Calculated properties

When a missing Ge atom next to a missing Si atom in zinc-blende Si<sub>0.5</sub>Ge<sub>0.5</sub> (an ordered alloy, charge -3, spin 1/2, about C1 symmetry, nucleus: Ge with 3 Si at 2.42 to 2.45 Å, 3.41 Å from the atom with the most spin) is calculated with HSE06 (remark: sensitive to the k-mesh; the isotropic part lacks core polarization), the isotropic ⁷³Ge hyperfine constant is -112 MHz and the ⁷³Ge anisotropic hf coupling A<sub>aniso</sub> (A∥ = A<sub>iso</sub> + 2A_aniso) is -5.10 MHz.